DFT results

r2SCAN with HSE06 band edges run on Ti2Pt2SnSi (space group Pm), Sb incorporated on the Si sublattice, 1b lattice site, (x, y, z) = (0.62, 0.5, 0.37), growth limit where this defect forms most easily (remark: further charges may be stable) finished: formation energy with Fermi level in mid gap = -0.31 eV
r2SCAN with HSE06 band edges run on stannite Ag2ZnSnS4, Sr incorporated on the Ag sublattice, under the most favorable growth conditions for the defect finished: formation energy with Fermi level in mid gap = 1.12 eV
r2SCAN with HSE06 band edges run on Ga3AlP4 (space group P-43m), Mg on Al's site, in the growth that favours it most finished: formation energy with Fermi level in mid gap = 0.56 eV
r2SCAN with HSE06 band edges run on SrMg3SiN4 (space group I4_1/a), La incorporated on the Sr sublattice, under the most favorable growth conditions for the defect (remark: further charges may be stable) finished: formation energy with Fermi level in mid gap = -0.44 eV
r2SCAN with HSE06 band edges run on La3YO6 (space group Ia-3), Y self-interstitial, under the most favorable growth conditions for the defect finished: formation energy with Fermi level in mid gap = -1.30 eV
r2SCAN+rVV10 with HSE06 band edges run on PtOF2 (space group Pca2_1), Tb incorporated on the Pt sublattice, chemical potentials set by the host's decomposition products (remark: further charges may be stable) finished: formation energy with Fermi level in mid gap = 3.45 eV
r2SCAN+rVV10 with HSE06 band edges run on ordered Hg0.5Cd0.5S (space group Pna2_1), La incorporated on the Hg sublattice, under the most favorable growth conditions for the defect finished: formation energy with Fermi level in mid gap = 0.76 eV
r2SCAN with HSE06 band edges run on SrLaMgTaO6 (space group Pc), Al incorporated on the Mg sublattice, under the most favorable growth conditions for the defect (remark: further charges may be stable) finished: formation energy with Fermi level in mid gap = -0.81 eV